{"compound": "ferroelectric Pca2_1 ZrO2(001) film sandwiched between Ti-terminated TiN(111) electrodes under short-circuit conditions", "system": "8 cation planes thick, rock-salt TiN strained to fit the film, abrupt single-domain model, polarization counted from cubic fluorite, with 1/2 O removed and 1/2 F added for each outermost cation at its top interface, polarized away from the top interface", "method": "RPBE on r2SCAN+rVV10 geometries", "remark": "not checked against measurements; a band edge is near the Fermi level in r2SCAN+rVV10, so carriers may spill into the film; electrons in the film probably pin an interface's barrier; a band edge is near the Fermi level in r2SCAN+rVV10, so carriers may spill into the film in the reference capacitor; electrons in the film probably pin an interface's barrier in the reference capacitor", "Δ(E_CBM − EF) at the top interface relative to the stoichiometric termination [eV]": -0.06}
{"compound": "short-circuited Pt(001)/BaTiO3(001)/Pt(001) capacitor with a tetragonal P4mm film", "system": "N = 17 cation planes, BaO-terminated, fcc Pt with the film's in-plane lattice constant, sharp-interface single-domain model, Pb on all terminal cation sites of the top interface, P oriented from the bottom interface toward the top", "method": "PBEsol on r2SCAN+rVV10 geometries", "remark": "not checked against measurements", "Δ(E_CBM − EF) at the top interface relative to the stoichiometric termination [eV]": -0.45}
{"compound": "(001)-oriented polar orthorhombic HfO2 (space group Pca2_1) between short-circuited (110)-oriented molybdenum electrodes", "system": "8 cation planes thick, bcc Mo strained to fit the film, abrupt single-domain model, polarization counted from cubic fluorite, with 1 O added for each outermost cation at its top interface, polarized away from the top interface", "method": "PBEsol on r2SCAN+rVV10 geometries", "remark": "not checked against measurements", "Δ(E_CBM − EF) at the top interface relative to the stoichiometric termination [eV]": 0.32}
{"compound": "(001)-oriented polar orthorhombic HfO2 (space group Pca2_1) between short-circuited (110)-oriented tungsten electrodes", "system": "8 cation planes thick, bcc W strained to fit the film, abrupt single-domain model, polarization counted from cubic fluorite, with 1/2 O removed for each outermost cation at its top interface, polarized away from the top interface", "method": "r2SCAN+rVV10", "remark": "not checked against measurements", "Δ(E_CBM − EF) at the top interface relative to the stoichiometric termination [eV]": -0.03}